{"formula": "orthorhombic AsCuNa2", "sg": "Cmcm", "xc": "r2SCAN meta-GGA", "electron mass (along c) [m_e]": 0.13, "electron mass (along b) [m_e]": 0.79, "electron mass (along a) [m_e]": 1.0}
{"formula": "orthorhombic CsPS4Sn", "sg": "Pnma", "xc": "r2SCAN+rVV10", "electron mass (along c) [m_e]": 0.35, "electron mass (along b) [m_e]": 1.9, "electron mass (along a) [m_e]": 7.3}
{"formula": "tetragonal CuNa2O2Rb", "sg": "I4mm", "xc": "r2SCAN meta-GGA", "electron mass (in the ab plane) [m_e]": 0.92, "electron mass (along c) [m_e]": 0.43}
{"formula": "orthorhombic B3Ba3BrO9Pb2", "sg": "C2221", "xc": "r2SCAN meta-GGA", "electron mass (along b) [m_e]": 1.6, "electron mass (along c) [m_e]": 3.7, "electron mass (along a) [m_e]": 25}
{"formula": "rhombohedral GeRhTe3", "sg": "R-3", "xc": "r2SCAN+rVV10", "electron mass (in the ab plane) [m_e]": 0.25, "electron mass (along c) [m_e]": 0.56}
{"formula": "Sc2SeS2", "sg": "Immm", "xc": "r2SCAN meta-GGA", "electron mass (along a) [m_e]": 0.27, "electron mass (along c) [m_e]": 0.76, "electron mass (along b) [m_e]": 1.6}
{"formula": "triclinic C15H9BrN2O3S", "sg": "P-1", "xc": "r2SCAN+rVV10", "electron mass (at 10° from [1−10]) [m_e]": 2.2, "electron mass (at 7° from [110]) [m_e]": 12, "electron mass (at 5° from the normal to the ab plane) [m_e]": 25}
{"formula": "tetragonal FNa5Nd4O16Si4", "sg": "I-4", "xc": "r2SCAN meta-GGA", "electron mass (in the ab plane) [m_e]": 0.52, "electron mass (along c) [m_e]": 0.56}
{"formula": "triclinic (C6H4O2)(C6I2F4)", "sg": "P-1", "xc": "r2SCAN+rVV10", "electron mass (at 6° from b) [m_e]": 1.5, "electron mass (at 6° from the normal to the ab plane) [m_e]": 11}
{"formula": "K2SrPuO4", "sg": "P2/m", "xc": "r2SCAN meta-GGA", "electron mass (at 10° from a) [m_e]": 2.4, "electron mass (along b) [m_e]": 6.0, "electron mass (at 10° from the normal to the ab plane) [m_e]": 11}
{"formula": "monoclinic B2EuS4", "sg": "P21/c", "xc": "r2SCAN meta-GGA", "electron mass (at 2° from [101]) [m_e]": 1.3, "electron mass (along [10−1]) [m_e]": 1.5, "electron mass (along b) [m_e]": 2.1}
{"formula": "K2(H3PO4)(SeO4)", "sg": "Pc", "xc": "r2SCAN meta-GGA", "electron mass (at 9° from the normal to the ab plane) [m_e]": 0.70, "electron mass (along b) [m_e]": 0.76, "electron mass (at 9° from a) [m_e]": 0.77}
{"formula": "SrGe(PO4)2", "sg": "C2/m", "xc": "r2SCAN meta-GGA", "electron mass (along b) [m_e]": 0.47, "electron mass (at 32° from c) [m_e]": 0.78, "electron mass (at 32° from the normal to the bc plane) [m_e]": 0.90}
{"formula": "Ag2ZnO2", "sg": "P43212", "xc": "r2SCAN meta-GGA", "electron mass (in the ab plane) [m_e]": 0.52, "electron mass (along c) [m_e]": 0.37}
{"formula": "rhombohedral Br6CsLiPb2", "sg": "R3", "xc": "r2SCAN+rVV10", "electron mass (in the ab plane) [m_e]": 1.0, "electron mass (along c) [m_e]": 0.48}
{"formula": "BaAg2SiTe2S2", "sg": "C2", "xc": "r2SCAN+rVV10", "electron mass (at 23° from [101]) [m_e]": 0.42, "electron mass (along b) [m_e]": 0.71, "electron mass (at 5° from [10−1]) [m_e]": 0.77}
{"formula": "CsTlWCl6", "sg": "P312", "xc": "r2SCAN+U+rVV10", "electron mass (in the ab plane) [m_e]": 8.4}
{"formula": "monoclinic BaCuO6Se2", "sg": "C2/c", "xc": "r2SCAN meta-GGA", "electron mass (along b) [m_e]": 10}
{"formula": "tetragonal I5InK4", "sg": "I4/mmm", "xc": "r2SCAN+rVV10", "electron mass (in the ab plane) [m_e]": 0.24}
{"formula": "tetragonal AgKPo", "sg": "P4/nmm", "xc": "r2SCAN+rVV10", "electron mass (in the ab plane) [m_e]": 0.089, "electron mass (along c) [m_e]": 0.12}
{"formula": "monoclinic C14H10O8", "sg": "C2/c", "xc": "r2SCAN+rVV10", "electron mass (at 3° from a) [m_e]": 2.8, "electron mass (along b) [m_e]": 9.8, "electron mass (at 3° from the normal to the ab plane) [m_e]": 18}
{"formula": "CrVO3", "sg": "R-3", "xc": "r2SCAN+U", "electron mass (in the ab plane) [m_e]": 4.7}
{"formula": "orthorhombic C19H20O", "sg": "Cmc21", "xc": "r2SCAN+rVV10", "electron mass (along c) [m_e]": 5.1}
{"formula": "zuktamrurite (iron diphosphide)", "xc": "r2SCAN meta-GGA", "electron mass (along a) [m_e]": 0.88, "electron mass (along c) [m_e]": 1.1, "electron mass (along b) [m_e]": 2.6}
{"formula": "monoclinic CeCr2CsO8", "sg": "C2/m", "xc": "r2SCAN+U", "electron mass (along b) [m_e]": 2.0, "electron mass (at 2° from the normal to the bc plane) [m_e]": 2.3, "electron mass (at 2° from c) [m_e]": 8.6}
{"formula": "monoclinic CdCsLiO2", "sg": "C2/m", "xc": "r2SCAN meta-GGA", "electron mass (along b) [m_e]": 0.31, "electron mass (at 13° from the normal to the bc plane) [m_e]": 0.34, "electron mass (at 13° from c) [m_e]": 0.52}
{"formula": "monoclinic Cs2O6PtSe2", "sg": "C2/m", "xc": "r2SCAN meta-GGA", "electron mass (along c) [m_e]": 0.53, "electron mass (along b) [m_e]": 1.3, "electron mass (normal to the bc plane) [m_e]": 13}
{"formula": "KPb2Br5", "sg": "I4/mcm", "xc": "r2SCAN+rVV10", "electron mass (in the ab plane) [m_e]": 0.37, "electron mass (along c) [m_e]": 12}
{"formula": "monoclinic CaGd2Po4", "sg": "P2/m", "xc": "r2SCAN+rVV10", "electron mass (along b) [m_e]": 0.29, "electron mass (along [101]) [m_e]": 0.31, "electron mass (along [10−1]) [m_e]": 2.3}
{"formula": "monoclinic BaInO4Y", "sg": "P21/c", "xc": "r2SCAN meta-GGA", "electron mass (at 7° from [101]) [m_e]": 0.35, "electron mass (across that direction) [m_e]": 0.41}
{"formula": "monoclinic lithium chlorosulfonate", "sg": "C2/m", "xc": "r2SCAN+rVV10", "electron mass (normal to the ab plane) [m_e]": 0.77, "electron mass (along b) [m_e]": 2.8, "electron mass (along a) [m_e]": 3.0}
{"formula": "Ca2MnNb2O8", "sg": "C2/c", "xc": "r2SCAN+U", "electron mass (at 10° from c) [m_e]": 4.0, "electron mass (at 10° from the normal to the bc plane) [m_e]": 14}